Simulation summary

Calculations on Pd6 Sb1 Y1 [P4/mmm] with BEEF-vdW yield a density of electronic states g(E) within roughly 0.4 eV on either side of the Fermi level of 0.476 states/eV per atom.

Calculations on a neutral As vacancy (V_As) in As1 Pt1 [P-3m1] (periodic cell with 36 atoms) with PBEsol yield a density of electronic states g(E) within roughly 0.4 eV on either side of the Fermi level of 0.415 states/eV per atom.

With optB86b-vdW, we obtain for a Li dopant on a Pd site (Li_Pd) (next to 7 Mg, 6 Pd and 1 Sn) in Mg5 Pd6 Sn1 [P2/m] (site fraction 1/12) a density of electronic states g(E) within roughly 0.4 eV on either side of the Fermi level of 0.371 states/eV per atom.

With r²SCAN, we obtain for an Al dopant on a Ga site (Al_Ga) (6-fold site) in Ga3 La1 Ni1 [I4mm] (site fraction 1/15) a density of electronic states g(E) within roughly 0.4 eV on either side of the Fermi level of 0.470 states/eV per atom.